formula, space group, system, functional, result
CuRh2N2Cl2, R3m, "+2.25% biaxial strain in the (11-20) plane, other dimensions held", GGA-PBEsol, average nearest-neighbour interatomic distance 2.084 Å; distance from chlorine to the closest atom in its first coordination shell 2.297 Å; maximum first-shell Cl–neighbour separation r_max 2.621 Å
Co₇Cu₃, #156, in the Co₇Pd₃ lattice, GGA-PBE, average nearest-neighbour interatomic distance 2.526 Å; average distance from the Cu site to its 12 nearest neighbors 2.630 Å
ReSSe, -, two-dimensional (2D) nanosheet, GGA-PBEsol, average nearest-neighbour interatomic distance 2.420 Å; out-of-plane distance between the outermost atoms 3.394 Å; lattice parameter a 3.060 Å; lattice parameter b 5.785 Å; average distance from the Re site to its 6 nearest neighbors 2.462 Å
AlGa₂N₅Y₂, #166, in the Y₂Sc₂AlN₅ lattice, GGA-PBEsol, average nearest-neighbour interatomic distance 2.245 Å; average distance from the Ga site to its 6 nearest neighbors 2.234 Å